First-principles data

compound; symmetry; theory; result
Au5Ba8Ge; I-4, #82; DFT (r2SCAN); "EFG tensor eigenvalue Vzz for Ge 2.95 ×10²¹ V/m²; ηQ(Ge) 0.00; Ge NQCC (absolute value) 14.0 MHz; highest nuclear quadrupole resonance frequency of germanium 2.33 MHz"
GaIn2Sr; P4/nmm, #129; DFT (r2SCAN); "EFG tensor eigenvalue Vzz for Sr 0.17 ×10²¹ V/m²; ηQ(Sr) 0.00; Sr NQCC (absolute value) 1.27 MHz; highest nuclear quadrupole resonance frequency of strontium 0.212 MHz; EFG tensor eigenvalue Vzz for Ga 1.33 ×10²¹ V/m²; ηQ(Ga) 0.00"
Mg3La2Sr; P4/mmm, #123; DFT (r2SCAN); "EFG tensor eigenvalue Vzz for Sr -3.17 ×10²¹ V/m²; ηQ(Sr) 0.00; Sr NQCC (absolute value) 23.4 MHz; highest nuclear quadrupole resonance frequency of strontium 3.90 MHz; EFG tensor eigenvalue Vzz for La 3.19 ×10²¹ V/m²; ηQ(La) 0.00"
EuBi2O4Cl; P4/mmm; DFT (r2SCAN); "EFG tensor eigenvalue Vzz for Bi -24.2 ×10²¹ V/m²; ηQ(Bi) 0.00; Bi NQCC (absolute value) 247 MHz; highest nuclear quadrupole resonance frequency of bismuth 41.1 MHz; EFG tensor eigenvalue Vzz for O 6.62 ×10²¹ V/m²; ηQ(O) 0.88"
VTaSi; P-62m, #189; DFT (r2SCAN); "EFG tensor eigenvalue Vzz for Ta 11.2 ×10²¹ V/m²; ηQ(Ta) 0.39; Ta NQCC (absolute value) 861 MHz; highest nuclear quadrupole resonance frequency of tantalum 182 MHz; EFG tensor eigenvalue Vzz for V 2.51 ×10²¹ V/m²; ηQ(V) 0.53"
MnEuKO3; Cmcm, #63; r2SCAN+U; "EFG tensor eigenvalue Vzz for K -0.65 ×10²¹ V/m²; ηQ(K) 0.98; K NQCC (absolute value) 0.949 MHz; highest nuclear quadrupole resonance frequency of potassium 0.545 MHz; EFG tensor eigenvalue Vzz for Mn -6.84 ×10²¹ V/m²; ηQ(Mn) 0.68"
Ir9RuMn2; P4/mmm, #123; DFT (r2SCAN); "EFG tensor eigenvalue Vzz for Mn -1.02 ×10²¹ V/m²; ηQ(Mn) 0.00; Mn NQCC (absolute value) 8.14 MHz; highest nuclear quadrupole resonance frequency of manganese 2.44 MHz"
C2H12O4S; P2_1/c, #14; r2SCAN+rVV10; "EFG tensor eigenvalue Vzz for S -20.5 ×10²¹ V/m²; ηQ(S) 0.41; S NQCC (absolute value) 34.5 MHz; highest nuclear quadrupole resonance frequency of sulfur 17.7 MHz"